r²SCAN+rVV10 run on lutetium orthoaluminate (space group No. 62) finished: volume = 9.9 Å³/atom
r²SCAN run on Y3Mg2Pd3 (10-10) (space group No. 193) finished: surface energy = 1.13 J m⁻²
r²SCAN run on CaLaIn (11-20) (space group No. 194) finished: work function = 3.24 eV
r²SCAN run on Fe7Co4Ga (122) (space group No. 2) finished: work function = 4.83 eV
the study of adsorption in HSE06+D4 (starting from r²SCAN's structures) run on Hf5ZrN6 (space group P3m1), (10-10) surface finished: E_ads(N) from HSE06+D4 = -1.06 eV
r²SCAN+rVV10 run on La4RuAg (space group No. 216) finished: bulk modulus K = 51 GPa
r²SCAN run on Cu6AlO8 (space group Immm) finished: calculated Eg = 0.00 eV
r²SCAN+rVV10 run on Bi3TeS6 (space group No. 11) finished: exfoliation energy (E_exf) = 46.3 meV Å⁻², exfoliation energy excluding the vdW contribution = 28.9 meV Å⁻²
r²SCAN run on InWO4 (space group No. 13) (remark: the magnetic order is undecided) finished: largest site-resolved magnetic moment = 0.31 μB, magnetization = 0.00 T, magnitude of the spin polarisation of the Fermi-level density of states = 0.00 %, energy gain of the FM state over the most stable alternative spin configuration = -3 meV per magnetic atom
GGA-PBEsol run on Hf5BN4 (space group No. 87) finished: net magnetic moment μ = 0.00 Bohr magnetons per atom
r²SCAN run on YTaRu2 (space group No. 225) finished: E_form = -0.37 eV per atom
HSE run on TbBr3 (space group P63/mmc) (remark: 4f levels left out) finished: calculated direct band gap = 3.64 eV, calculated band gap including spin-orbit coupling = 3.61 eV
derived from a search for surface states (r²SCAN+rVV10) run on AgGaTeSe (space group No. 24) (remark: may differ on a face or cut of like energy) finished: fraction of the bulk semilocal band gap retained at the surface = 100 %
HSE run on LiSr2ReO6 (space group I4/m) finished: calculated Eg = 3.41 eV
r²SCAN run on L12 La3In (space group Pm-3m), (111) surface (remark: on (111), with the saddle 0.57 eV below the gas) finished: kinetic barrier to dissociative adsorption of H2O gas with the r2SCAN meta-GGA = 0.00 eV
the study of doping limits (r²SCAN, against HSE06's band edges) run on Cu2CdSnTe2Se2 (space group No. 42) finished: E_CBM − E_pin for n-type doping = 0.04 eV, EF − EV at the p-type doping limit = -0.04 eV